{"compound": "Fe4Pt", "space_group": "I4/m", "method": "PBEsol", "density of states N(E) averaged over approximately EF ± 0.2 eV [states/eV per atom]": 0.752, "spin polarization around the Fermi energy [%]": -31.87, "max. atomic spin moment ms [μB]": 2.604, "magnetocrystalline anisotropy energy (positive for an easy axis) [meV per atom]": -0.320, "magnetocrystalline anisotropy energy density (positive for an easy axis) [MJ/m³]": -4.229, "μ_orb of the most magnetic element [μB]": 0.053}
{"compound": "americium oxychloride", "space_group": "P4/nmm, #129", "system": "+2.25% uniaxial strain along [110]", "method": "mBEEF", "remark": "doubtful", "density of states N(E) averaged over approximately EF ± 0.2 eV [states/eV per atom]": 1.458, "spin polarization around the Fermi energy [%]": 100}
{"compound": "In2S2Te", "space_group": "R3m", "system": "-0.75% uniaxial strain along [0001]", "method": "r²SCAN+D3(BJ)", "density of states N(E) averaged over approximately EF ± 0.2 eV [states/eV per atom]": 0.229, "E_strained − E_unstrained [meV per atom]": 0.131, "σ (uniaxial, tension positive) [GPa]": -0.248}
{"compound": "RuCo6Ag3", "space_group": "P3m1", "system": "+3.6% uniaxial strain along [1-100], other dimensions held", "method": "PBEsol", "density of states N(E) averaged over approximately EF ± 0.2 eV [states/eV per atom]": 0.829, "spin polarization around the Fermi energy [%]": -37.88, "max. atomic spin moment ms [μB]": 1.790, "E_strained − E_unstrained [meV per atom]": 15.39, "σ (uniaxial, tension positive) [GPa]": 10.12}